r²SCAN with half a core hole predicts that an O atom (neighbours Ga at 1.92 Å (which has 4 O), Ga at 1.94 Å (5 O), Ga at 1.97 Å (4 O), In at 2.51 Å (5 O)) in amorphous InGaZnO4 with a low mass density of 4.75 g cm⁻³ (defect-free, quenched sample 1, 1 eV broadening, energy scale calibrated to ZnO's measured peak) (remark: such values missed their lab check; a learned potential made the glass) has an oxygen K-edge XAS onset (0.25 Mb cross-section threshold) of 532.81 eV, a spectral centroid E_c of the oxygen K-edge absorption in the range 528 to 548 eV of 538.98 eV, a position of the 1st of 3 absorption peaks at the O K edge of 535.5 eV, an O K-edge absorption peak energy (2nd of 3 peaks) of 537.3 eV and an energy position of peak 3 of 3 in the O K-edge absorption spectrum of 546.5 eV.

LAK on r²SCAN geometries predicts that CdTe:Al (F-43m, N_Al = 4.5×10²⁰ cm⁻³, 3.12% of Cd sites) (periodic array of neutral dopants, at the undoped r2SCAN+rVV10 lattice, no spin-orbit coupling) (remark: the same calculation in HSE06 missed its lab check; the sampled k-points may miss some valleys) has an absorption-edge upshift ΔE (undoped host + jellium, same electron concentration n) of 1.075 eV, an optical effective mass of the undoped host with the same number of electrons added in a jellium background of 0.356 mₑ and an unscreened ω_p of the jellium-compensated pristine host at equal electron concentration of 1.32 eV.

r²SCAN ΔSCF on r²SCAN+rVV10 geometries predicts that a Cl atom (in Cl3Ti; bonded to Ti, and to La of the surface; accepting 2 H bonds from O; one of 2 alike) of the adsorbed product of the step O-H* + TiCl4 → O-TiCl3* + HCl on hydroxylated hexagonal La2O3(0001), with 10.0 OH per nm² (coverage 0.83 per nm²) (remark: not checked against measurements; one of several forms of this termination; the surface is metastable, as it has a lower form; the product may have lower forms; a little less sure, as it converged slowly) has a chemical shift ΔE_b of the chlorine 2p3/2 binding energy relative to chlorine bonded to titanium in TiCl4 vapour of -4.00 eV and a core-hole screening part of the Cl 2p3/2 CLS relative to Cl bonded to Ti in an isolated TiCl4 molecule of -1.00 eV.

r²SCAN gives the H–Cl complex (H_i–Cl_Te) in CdTe (charge 0, Cs symmetry) an average H–Cd bond length (2 bonds of the defect H, 64-site supercell, single k-point) of 1.876 Å, an average Cl–Cd bond length (2 bonds of the defect Cl, 64-site supercell, single k-point) of 2.622 Å and a total spin magnetic moment of 0 μB.

HSE06 ΔSCF on r²SCAN+rVV10 geometries predicts that a C atom (bonded to 3 H and N; one of 4 alike) of intact adsorbed SiMe2(NMe2)2 on fluorinated wurtzite ZnO(10-10), with 11.9 F per nm² (coverage 0.75 per nm²) (remark: not checked against measurements; the surface is metastable, as it has a lower form; a bond of the surface opens) has a ΔE_b(C 1s) vs. C bound to 3 H and one N in gaseous (CH3)2Si[N(CH3)2]2 of 0.93 eV.

TASK predicts that a V_O–2H complex near the Al2O3/GaN(0001) interface (1.1 Å into the amorphous Al2O3 from interface 1, the Ga face, (0001), of GaN against Al2O3) (remark: one site in one model; shallow levels aren't counted; the passivant doesn't stay bonded at the defect; includes a wider rearrangement of the stack) has a charge state with minimum formation energy at the GaN VBM of 4 e and a stable charge state at the CBM of GaN of 0.00 e.

RPBE//r²SCAN+rVV10 gives the reaction Te (adatom) + Si (top layer) → Te (top layer) + Si (adatom) (an adatom's exchange into the top layer) on adsorbate-free Si0.75Ge0.25(001)-(2×1) with its in-plane lattice constrained to that of Si (−1.0%) (2.36 nm² cell) (remark: not checked against measurements; a bare dimer is flat rather than buckled in some state; one random arrangement of the alloy) a reaction barrier, largest energy increase from a minimum to a saddle of 2.01 eV and a reverse barrier (largest rise from a minimum to a saddle) of 1.11 eV.

r²SCAN predicts that a vacant Si site near the boundary between HfSiO4 and a Si(001) substrate (3.1 Å into the Si from interface 1, the upper (001) face of Si against HfSiO4) (remark: one site in one model; one charge is only metastable; includes a wider rearrangement of the stack; the defect moves or rebonds away from this site; the same calculation in HSE06 missed its lab check) has an E_t − E_v (0/-1), Si of 1.03 eV.

r²SCAN+rVV10 predicts that polar orthorhombic (Pca21) HfO2 with Sr on 6.25% of the cation sites and W on 6.25% of the cation sites (stress-free, one quasi-random Hf28Sr2W2O64 cell, uniform polarization reversal through the tetragonal structure) (remark: not checked against measurements) has a switching barrier E_b of 35.6 meV per formula unit, a reaction energy of polarization switching, E_final − E_initial, without dopant rearrangement of -12.4 meV per formula unit and a half the switched polarization along c of 51.8 μC/cm2.

r²SCAN on HSE06 geometries predicts that the H–Al complex (H_i–Al_Zr) in ZrHfO4 (space group Pc, #7) (polar orthorhombic phase, Hf and Zr in alternate (001) planes, charge -1, spin 1/2, about C1 symmetry, nucleus: Zr with 7 O at 2.09 to 2.48 Å, with the most spin) (remark: hardly checked against measurements for such a metal; this charge is never the stable one; the orbital term is left out, and may be large; the isotropic part lacks core polarization; in a test radical the isotropic part was over 25% off the all-electron value) has a ⁹¹Zr anisotropic hyperfine coupling constant b (A∥ = a + 2b) of -10.8 MHz.

RPBE at r²SCAN's lattice gives the N–S complex (N_i–S_N) in AlN (charge 0, Cs symmetry, local vibrational mode: the 2nd highest of 2) (remark: may lie within the host's longitudinal optical band) a harmonic vibrational frequency (72-site supercell, single k-point) of 912 cm⁻¹.

HSE06 ΔSCF on r²SCAN geometries predicts that Na on Ca's site next to Y on Ca's site in CaF2 (space group Fm-3m) (charge 0, atom: Y with 8 F at 2.22 to 2.30 Å, part of the defect) (remark: such values missed their lab check, which had only other elements) has an Y 3d BE shift referenced to the yttrium-on-calcium defect with charge +1 of -0.58 eV.